Calculated properties

1. Pd3CuZn (110) surface (Cmcm, #63), 7.9 Å slab: HSE06 (remark: doubtful) density of electronic states g(E) within roughly 0.2 eV on either side of the Fermi level 0.188 states/eV per atom
2. Sc2InN3 (010) surface (Pmmn, #59), 4.5 Å slab: r²SCAN+SOC ionization potential (IP) 3.95 eV
3. Ca3Ag2Zn (C2/m, #12), substitutional cadmium on the silver site, substituted fraction x = 1/8: PBEsol a 5.141 angstrom, cell parameter along the b axis 15.45 angstrom, c-axis length 3.647 angstrom, avg. dopant–NN distance (8 neighbors) 3.198 angstrom, atomic volume change ΔΩ/Ω0 0.969 %
4. In6AlGaPtO8 (F-43m, #216): HSE06 calculated density 7.410 g/cc, average nearest-neighbor distance 2.032 angstrom, a 9.979 angstrom, average distance d_avg from Ga to the 4 nearest atoms 1.890 angstrom, average distance d_avg from Al to the 4 nearest atoms 1.816 angstrom